With r²SCAN+rVV10, we obtain for the etch step (*O)3Si(OH) + HF(g) + NH3(g) → (*O)2SiF(OH) + *OH + NH3(g) (HF breaking the Si-O back bond, with NH3 as the proton's relay) on α-cristobalite SiO₂(101) with 4.9 single Si-OH groups per nm² (1.63 nm² surface cell) (remark: the saddle covers only a later part of the step) a zero-point vibrational energy correction to the TS energy, with separated reactants as the zero of energy of 0.20 eV.
Calculations on the reaction P-O + HBr → P-Br + H-O of one molecule with one P-O bond in borophosphosilicate glass with three B and two P to 14 Si (modelled as Si28B6P4O75) (at one 1.56 Å bond picked as typical, with the attacked P bonded to 4 O, and the leaving O to 1 P and 1 Si at an angle of 143° to the bond) with r²SCAN+rVV10 (remark: the glass is a bond-switching model; rough, as the saddle's unstable mode wasn't resolved; includes a lasting rearrangement of the glass) yield a ΔZPE‡ relative to the separated gas molecule and glass host of 0.11 eV.
With r²SCAN+rVV10, we obtain for the etch step (*Si)SiI3 + I(g) → *Si• + SiI4(g) (I• breaking the last Si-Si back bond; once the site has reacted with 2 HI) on Si(111), with one H on each top Si atom (1.15 nm² cell) (remark: its electronic state is in doubt; other bonds change too; without the halogen atom's spin-orbit coupling) a zero-point vibrational energy correction to the TS energy, with separated reactants as the zero of energy of -0.01 eV.
With r²SCAN+rVV10, we obtain for the reaction N-Ta(NMe2)4* + H → N-Ta(NMe2)3(NMeCH2)* + H2 (hydrogen abstraction by a radical; following N-H* + Ta(NMe2)5 → N-Ta(NMe2)4* + HNMe2; the grafted Ta is bonded to one N of the surface) on θ-TaN(0001), with a full layer of NH in the places of the next N (0.89 nm² cell) (remark: its electronic state is in doubt) a ZPE correction to the apparent activation barrier, measured from the separated reactants of -0.04 eV, a ZPE correction to the adsorption energy of the unreacted adsorbed state of 0.02 eV and a ZPE correction to the reaction energy, separated reactants → separated products of -0.07 eV.